Calculated properties

Within DFT (r2SCAN), a Zn atom (bonded to 4 O; 3.29 Å from the defect) at interstitial H (charge -1; as H on metal; nearest metals In at 1.9 Å, Zn at 2.1 Å, Ga at 2.1 Å, Zn at 2.3 Å and In at 3.1 Å) in am-InGaZnO$_4$ (remark: such values missed their lab check; a learned potential made the glass; usually not the lowest form at this charge) is found to have a quadrupole coupling C_Q of ⁶⁷Zn of -31.6 MHz and a field-gradient asymmetry η of 0.87.

Within LAK ΔSCF on r2SCAN geometries, an O atom (neighbours Ga at 1.83 Å (which has 4 O), Ga at 1.88 Å (4 O), Zn at 2.02 Å (4 O)) in amorphous phase of In-Ga-Zn-O with 1:3:2 cation stoichiometry (pristine, quenched model 5) (remark: not checked against measurements; a learned potential made the glass) is found to have a core-level O 1s binding-energy shift (relative to its element's mean in the defect-free film) of -0.11 eV.

SiMe2Cl2 adsorbed on bare Ge(100), with buckled dimers (p(2×2)) (coverage 0.78 per nm², reacted: split into SiC2H6Cl (on Ge) and Cl (on Ge), 1 Si-Cl bond opened) was studied in r2SCAN+rVV10 (remark: this method missed its lab check; other products may be lower), where its reactive adsorption energy from the gas (negative if exothermic) equals -1.61 eV.

the H-capped Si(100)-(2×1) dimer surface, one H per dimer atom, after Cl substitution of 5.1 H per square nanometre (surface area of 1.18 nm² per cell) was studied in r2SCAN+rVV10 (remark: this method missed its lab check on level shifts), where its shift of the vacuum level from the unmodified surface (against the potential deep in the slab) equals 0.90 eV.

Within PBE0-D3(BJ) on r2SCAN+rVV10 geometries, one Xe atom in Si$_{32}$C$_{16}$O$_{48}$H$_{32}$ model of organosilicate glass (SiCOH) in which one bridge in four is CH$_2$ (remark: not checked against measurements; the glass is a bond-switching model) is found to have a barrier to permeation (highest point of the easiest path through the glass, relative to the free gas, median over 5 cells) of 1.37 eV and a barrier to diffusion (highest point of the easiest path through the glass, relative to the lowest site, median over 5 cells) of 1.62 eV.

Within r2SCAN+rVV10, orthorhombic Pca2_1 ZrO$_2$ with Y and Ti on 6.25% and 3.12% of the cation sites and compensating V_O on 1.56% of the O sites (0 GPa, Zr$_{29}$Y$_2$TiO$_{63}$ quasirandom supercell, single configuration) is found to have an effective coordination number of Y of 6.8, a mean bond length of Y of 2.272 Å, an effective coordination number of Zr of 6.7, a mean bond length of Zr of 2.144 Å, an effective coordination number of Ti of 5.6 and a mean bond length of Ti of 1.987 Å.

the gas-phase dissociative ionization e⁻ + SF4Cl → SF4⁺ + Cl + 2 e⁻ was studied in ωB97M-V//ωB97X-D3(BJ) (remark: not checked against measurements), where its thermochemical threshold energy at 0 K equals 11.90 eV.

The reaction Hf(CO)* + 4 F* → Hf vacancy + HfF4(CO)(g) at a top Hf atom (originally bonded to already come out onto the surface, 6.3 Å from its site, and has 6 F) on F-covered monoclinic HfO$_2$($\bar{1}$11), 18.3 F atoms/nm² (rebuilt surface, 1.31 nm² simulation cell) was studied in HSE06-D3(BJ)//r2SCAN+rVV10 (remark: not checked against measurements; a state may be metastable; the surface has many rebuilt forms, and lower ones may exist; the surface is metastable, as it has a lower form), where its desorption energy of the etch product equals 2.46 eV.

A freestanding 0.21-nm-thick (110)-oriented thin film of RuAl [Pm$\bar{3}$m] (1-atomic-layer slab) was studied in PBEsol on rescaled r2SCAN geometries, where its largest atomic magnetic moment equals 1.28 μB, its lowest atomic magnetic moment (negative if opposed to the largest) equals -0.03 μB and its net sum of the atomic magnetic moments (per 2-atom cell) equals 1.25 μB.

W ad-cluster of 6 atoms on W(110) (lowest-energy geometry found, no chemical reaction with the support) was studied in DFT (PBEsol) (remark: the same calculation in r2SCAN+rVV10 missed its lab check), where its binding energy per atom against isolated adatoms (positive if bound) equals 0.62 eV, its energy to detach one atom as an isolated adatom equals 1.19 eV, its energy per atom relative to the bulk metal equals 0.90 eV, its binding energy per atom against free atoms (positive if bound) equals 8.25 eV, its energy to split into adsorbed clusters of 4 and 2 atoms equals 1.36 eV and its energy to split into adsorbed clusters of 3 and 3 atoms equals 1.94 eV.

the elementary step CH$_3$OH* → CH$_2$OH* + H* on F-covered Mo(110) with 10.7 preadsorbed F atoms per nm² (in-plane cell area 1.12 nm²) was studied in optB88-vdW//rev-vdW-DF2 (remark: the same calculation in rev-vdW-DF2 missed its lab check on clean surfaces' barriers; the layer rearranges into a lower form than its reference; the layer has a lower arrangement that the search missed; the barrier may be too high, as the path starts above the reactants' lowest state; counts from the reactant's rearranged layer; the top may be too high, as its layer is in a higher form than the reactant's), where its activation barrier from the adsorbed reactant equals 1.26 eV.

Within r2SCAN+rVV10, wurtzite ZnO with Ca on 25% of the cation sites (stress-free, one quasi-random Zn36Ca12O48 cell, uniform polarization reversal through the layered hexagonal structure) is found to have a mean travel of the anions relative to the cations of 1.096 Å and an effective charge of an anion over its travel of -2.03 e.

Within r2SCAN-D4//PBE0-D3(BJ), the gas-phase reaction RuCp(allyl)(CO) + NH3 → RuCp(NH2)(CO) + propene (remark: not checked against measurements; the saddle lies below the separated products; the barrier from the reactants' complex may be much higher) is found to have an activation enthalpy at 298 K (one step, from separated reactants) of 76.3 kJ/mol.

The reaction P-O + NH3 → P-NH2 + H-O of one molecule with one P-O bond in borophosphosilicate glass with three B and two P to 14 Si (modelled as Si28B6P4O75) (at one 1.58 Å bond picked for a low transition state and for a low product, with the attacked P bonded to 4 O, and the leaving O to 1 P and 1 Si at an angle of 122° to the bond, with the molecule beside it, before it reacts) was studied in r2SCAN+rVV10 (remark: the glass is a bond-switching model; other bonds change too), where its distance from the attacked P to the leaving O equals 1.58 Å, its distance from the attacked P to the molecule's N equals 3.75 Å, its distance from the molecule's N to the transferred H equals 1.03 Å and its distance from the leaving O to the transferred H equals 3.55 Å.

Within RPBE on r2SCAN geometries, amorphous Ru$_{46}$W$_{28}$N$_{26}$ with one Ru atom replaced by Cu (averaged over sites) (remark: not checked against measurements; a learned potential made the glass; only 1 site gave a value; sites were chosen for an easy hop of the host's atom) is found to have a barrier to hop into a neighbouring Ru vacancy of 0.17 eV and an activation energy of the vacancy hop relative to Ru's own (barrier difference less binding) of -0.52 eV.

Within optB88-vdW//rev-vdW-DF2, MoOCl3 adsorbed on Mo/Si-terminated tetragonal MoSi2(110) (remark: the same calculation in rev-vdW-DF2 missed its lab check) is found to have an adsorption energy (negative if bound) of -4.57 eV and a formation energy (against Mo(s), HCl(g), H2O(g) and H2(g)) of -5.33 eV.

Within detailed balance with unit sticking on RPBE//rev-vdW-DF2, AlCpI2 adsorbed on Al-terminated γ-TiAl(110) (remark: the same calculation in rev-vdW-DF2 missed its lab check on binding energies; some starts fell apart, so it may be short-lived) is found to have a log10 of the desorption rate constant in s⁻¹ (200 °C) of 11.9, a log10 of the desorption rate constant in s⁻¹ (300 °C) of 12.8 and a log10 of the desorption rate constant in s⁻¹ (400 °C) of 13.5.

The Al$_{Zr}$–N$_{O}$ pair in ordered Hf$_{0.5}$Zr$_{0.5}$O$_2$ [Pc] (ordered alloy, lowest-energy configuration for each charge state) was studied in hybrid DFT (HSE06) (remark: not checked against measurements), where its transition level above valence band (+3/+1) equals 2.06 eV, its pressure coefficient of the transition level's height above the valence band (+3/+1) equals -3 meV/GPa and its pressure coefficient of the transition level's depth below the conduction band (+3/+1) equals 14 meV/GPa.

The substitutional-interstitial Si-H pair (Si on the Al site) in Al [Fm$\bar{3}$m] (cell with 108 lattice sites, defect–defect distance 2.25 Å, 4 bridging host atoms, H 5-fold coordinated to Al) was studied in DFT (r2SCAN), where its change in the relaxation volume on pairing equals -1.3 Å³, its largest displacement of a host atom equals 0.05 Å, its Bader charge of Si equals -1.61 e, its shortest Si-Al distance equals 2.74 Å, its displacement of Si off the lattice site equals 0.11 Å and its Bader charge of H equals -1.35 e.

The reaction O-H* + MoOF4 → O-MoF4(OH)* on methylated amorphous SiO$_2$ with 2.8 Si-CH$_3$/nm² and 1.4 OH/nm² (model of SiOCH) (A = 1.45 nm² per cell) was studied in r2SCAN+rVV10 (remark: not checked against measurements; one patch of a glass that a learned potential made; the slab may have a lower form), where its reaction energy (from the separated reactants to the adsorbed products) equals -0.38 eV.

The reaction O-H* + Si2H6 → O-SiH2(SiH3)* + H2 on non-crystalline Al$_2$O$_3$ with 7.2 surface OH groups per square nanometer (A = 1.11 nm² per cell) was studied in HSE06-D3(BJ)//r2SCAN+rVV10 (remark: r2SCAN+rVV10 missed its lab check on barriers; includes a surface proton's move; one patch of a glass that a learned potential made; the slab has a lower form), where its activation barrier (from the adsorbed state) equals 1.14 eV.

Within ωB97X-D3(BJ), gaseous RuO2Br⁻ (singlet, anion of: bromodioxoruthenium) is found to have a harmonic wavenumber (mode 1 of 6 in ascending order) of 138 cm-1, a harmonic wavenumber (mode 2 of 6 in ascending order) of 204 cm-1, a harmonic wavenumber (mode 3 of 6 in ascending order) of 225 cm-1, a harmonic wavenumber (mode 4 of 6 in ascending order) of 322 cm-1, a harmonic wavenumber (mode 5 of 6 in ascending order) of 958 cm-1 and a harmonic wavenumber (mode 6 of 6 in ascending order) of 1030 cm-1.

Within PBEsol + non-self-consistent spin-orbit coupling on rescaled r2SCAN geometries, a freestanding 0.49-nm-thick (11$\bar{2}$0)-oriented thin film of MoP [P$\bar{6}$m2] (3-layer slab at 300 K, current in the [1$\bar{1}$00] direction) (remark: not checked against measurements) is found to have a ballistic conductance per width (Fermi level shifted by -0.2 eV) of 2.30 G₀/nm, a ballistic conductance per width (Fermi level shifted by -0.1 eV) of 2.01 G₀/nm, a ballistic conductance per width (Fermi level shifted by +0.1 eV) of 2.36 G₀/nm and a ballistic conductance per width (Fermi level shifted by +0.2 eV) of 2.07 G₀/nm.

Within harmonic transition-state theory on optB88-vdW//rev-vdW-DF2, the reaction cyclo[C(CHCH3)CHCH(O)CHCH]* + O* → cyclo[C(CCH3)CHCH(O)CHCH]* + OH* on Ru(10-11) (remark: the same calculation in rev-vdW-DF2 missed its lab check on barriers; a lower path, on which other bonds change too, may exist) is found to have a log10 of the forward rate constant in s⁻¹ (200 °C, per site at unit coverages) of -1.3, a log10 of the forward rate constant in s⁻¹ (300 °C, per site at unit coverages) of 1.3, a log10 of the forward rate constant in s⁻¹ (400 °C, per site at unit coverages) of 3.0 and a log10 of the backward rate constant in s⁻¹ (300 °C, per site at unit coverages) of 4.2.

Within DFT (LDA), perovskite CaTiO$_3$:Y,Al (3 Y_Ca + 3 Al_Ti per 8 f.u.) (one SQS realization, zero-stress geometry, s.g. P1, a ≤ b ≤ c in pseudocubic notation) (remark: not checked against measurements) is found to have a lattice constant a of 3.716 Å, a lattice constant b of 3.731 Å, a lattice constant c of 3.745 Å and a volume per formula unit of 51.91 Å³.

Within DFT (r2SCAN), AlN in the NaCl (B1) structure containing 4.17% calcium and 2.08% vanadium on the metal sites (0 GPa, Al$_{45}$Ca$_2$VN$_{48}$ quasirandom supercell, single configuration) (remark: the same calculation in r2SCAN+rVV10 missed its lab check) is found to have an energy relative to the wurtzite phase of 343.3 meV per formula unit.

Within DFT (r2SCAN), Ni-terminated δ-Ni2Si(100) with a flat, clean surface (cut with its top layer 0.63 Å above the next (Ni) layer, termination variant 1, primitive surface cell) (remark: not checked against measurements) is found to have a fraction of electrons reflected into another band of 0.32.

Within HSE06 on r2SCAN+rVV10 geometries, antipolar orthorhombic (Pbca) HfO$_2$ co-doped with 6.25 cat.% La and 3.12 cat.% Mo (0 GPa, Hf$_{29}$La$_2$MoO$_{64}$ quasirandom supercell, single configuration) (remark: not checked against measurements) is found to have a theoretical band gap (counting any defect levels) of 3.1 eV.

gaseous SiF2(NH2)2 (name: diaminodifluorosilane) was studied in ωB97M-V without VV10//ωB97X-D3(BJ) (remark: not checked against measurements), where its mean static electronic polarizability equals 6.07 Å³.

Within PBE0-D3(BJ)//ωB97X-D3(BJ), the gas-phase dissociative ionization e⁻ + WCp(CO)2(NO) → WCp(CO)(NO) + CO⁺ + 2 e⁻ (remark: not checked against measurements; a ground state's spin is unsure) is found to have a thermochemical threshold energy at 0 K of 16.79 eV.

Within DFT (r2SCAN), Zr$_5$Sb$_3$P [P6$_3$/mcm] (r²SCAN geometry) is found to have a mean Fermi velocity of 3.47 ×10⁵ m/s.

Within DFT (r2SCAN), hydrogen-occupied oxygen vacancy (one H) in a-In-Ga-Zn-O, metal atomic ratio In:Ga:Zn = 1:4:1 (q = -1, d(H–In) = 1.84 Å, d(H–Zn) = 1.92 Å, d$_{min}$(H···O) = 2.73 Å) (remark: a learned potential made the glass; this method's wavenumbers just missed their lab check) is found to have a highest harmonic wavenumber of H of 1379 cm-1 and a Bader charge of H of -0.46 e.